Computed values

amorphous In-Ga-Zn oxide (In:Ga:Zn = 5:1:3), H atom (of a hydroxyl; nearest O at 1.006 and 1.66 Å; its O has Zn at 2.04 Å (which has 4 O), In at 2.17 Å (5 O), In at 2.25 Å (6 O)) at interstitial H (charge -1; as a hydroxyl; nearest metals Zn at 2.7 Å, In at 2.8 Å, In at 2.8 Å, In at 2.8 Å and Zn at 2.9 Å)
functional: r²SCAN
remark: such values missed their lab check, which had only other elements; a learned potential made the glass; it may ionize in a larger cell; metals trap two of the electrons, and in HSE06 such forms are almost never as stable as charge +1; includes a lasting rearrangement of the glass
²H quadrupole coupling constant C_Q: 0.180 MHz
asymmetry parameter of the nuclear quadrupole interaction: 0.03

aluminium (Fm-3m, no. 225), (001)[100] shear loading, all other σ_ij = 0
functional: r²SCAN
remark: past the first instability in r2SCAN
min. phonon freq. (17.5% shear strain, small-supercell q-points, excl. Γ acoustic modes, imaginary if < 0): 0.34 THz

clean (111) facet of Cu, reaction Hf(NMe2)4 → Hf(NMe2)3* + NMe2* (Hf(NMe2)4 = tetrakis(dimethylamido)hafnium) at a full inhibitor layer of pyridine (bound by pyridine → C5H4N* + ½ H2; 4.7 per nm²), less one molecule per cell,, 10 Pa gas pressure, 1.48 nm² cell
functional: transition-state theory on r2SCAN+rVV10
remark: not checked against measurements; from a constrained structure, not a true saddle; the final products' energy is unknown; the inhibitors move aside, over an unknown barrier; with estimated vibrations
log₁₀ of the net reaction rate per surface site (s⁻¹) at 150 °C, side reactions ignored: -29.2
log₁₀ of the net reaction rate per surface site (s⁻¹) at 250 °C, side reactions ignored: -24.7
log₁₀ of the net reaction rate per surface site (s⁻¹) at 350 °C, side reactions ignored: -21.5

clean TiN(100) surface, ordered monolayer of the phosphonic acid C6H7O3P (R-PO(OH)2 → RPO3H* + ½ H2, R = phenyl), 2-molecule cell, 3.2 molecules/nm²
functional: BEEF-vdW on rev-vdW-DF2 geometries
remark: this kind of calculation missed its lab check; such changes were mostly too negative
change in work function after coating (Δφ): -0.14 eV